Compound, System, Method, Remark, IP [eV]
Bi2SSeI2, "Cl incorporated on the I sublattice (site 2 of 2) in a sheet, sublattice concentration 1/12", PBEsol, doubtful, 6.06